DFT results

formula & space group & system & theory & remark & result & experimental value \\
\hline
PtTa & No. 129 & (110) surface plane, 7.1-Å-thick slab & HSE12s & - & theoretical energy band gap 0.00 eV & bulk PtTa (phase not stated): band gap 0 eV (a metal, no gap) \\
PdY2As2 & No. 186 & (11-20) surface plane, 4.2-Å-thick slab & r²SCAN & doubtful: it includes the strain energy of another functional's geometry & surface energy σ 1.16 J/m² & - \\
BiSn5Cu5Au & No. 1 & V_Sn⁰ center (site 1 of 5), supercell size: 24 atoms & r²SCAN & - & average outward relaxation of the first-neighbor shell around the defect 0.047 Å; maximum host-atom displacement Δr_max 0.193 Å & - \\
Al3Ga3As4Sb2 & No. 156 & As_Sb⁰ center (next to 3 Al and 1 Ga), supercell size: 48 atoms & HSE & - & theoretical largest energy gap near the Fermi level 0.575 eV; theoretical E_LUMO − E_HOMO 0.575 eV & - \\
HfMoN2 & Pnma & - & GGA-PBEsol & - & density of states within about 0.4 eV of the Fermi energy 0.266 states/eV per atom; shear modulus (VRH average) 174.6 GPa; VRH Young's modulus 441.8 GPa; isotropic Poisson ratio (VRH) 0.265; polycrystalline longitudinal sound velocity 6.803 km s⁻¹; transverse elastic wave velocity in the polycrystal 3.847 km s⁻¹ & - \\
Y5Ge3 & P63/mcm & Mg substituting for Ge, 1 in 12 & r²SCAN & - & lattice parameter a 8.540 Å; c-axis length 6.465 Å; average bond length at the dopant site (11 nearest neighbors) 3.279 Å; ΔV_atom/V_atom 1.579 % & - \\
AgHfSc & - & film, in (001) orientation,, t_film ≈ 12 Å, surface ∥ parent {001}_tet & optB86b-vdW & - & density of states within about 0.2 eV of the Fermi energy 1.694 states/eV per atom & - \\
Cd3SSeTe & No. 44 & (100) surface plane, 4.4-Å-thick slab & HSE06@PBE & - & theoretical minimum direct band gap 2.374 eV & - \\
BiSeBr (bismuth selenobromide) & No. 156 & - & DFT-LDA & - & electron effective mass m* 0.34 m₀ & - \\
ScIn6GaN8 & Pm & neutral In vacancy (site 5 of 6), 32-atom cell, from the pure elements & HSE & - & ΔE_f 6.43 eV & - \\
In3Al2PSb4 & Cm & - & r²SCAN & - & lattice parameter a 14.67 Å; lattice parameter b 4.418 Å; c-axis length 10.82 Å; volumetric mass density 4.988 g/cm³; nearest-neighbor distance averaged over all atoms 2.620 Å; β angle of the conventional unit cell 119.6 deg & - \\
ZrMo2O8 & C2/c & V substituting for Mo, 1 in 8 & HSE & doubtful: the cell isn't fully relaxed & theoretical largest energy gap near the Fermi level 2.234 eV; theoretical E_LUMO − E_HOMO 2.234 eV; net magnetic moment of the simulation cell (spin only) 1 Bohr magnetons; largest on-site spin moment 0.805 Bohr magnetons & - \\
TiTe2 (titanium ditelluride) & No. 166 & isolated sheet, 4L & mBEEF & - & density of states within about 0.2 eV of the Fermi energy 0.399 states/eV per atom & - \\
Ag4Al7 & P1 & Zn substituting for Ag (site 2 of 4), 1 in 12 & HSE & - & density of states within about 0.4 eV of the Fermi energy 0.255 states/eV per atom & - \\
Cs2IrCl4Br2 & I4/mmm & (100) surface, 14.8 Å film & N12 & - & E_vac − E_F 5.86 eV & - \\
GaAuSe2 & No. 84 & (101) surface plane, 17.6-Å-thick slab & DFT-LDA & - & E_vac − E_CBM 4.18 eV & - \\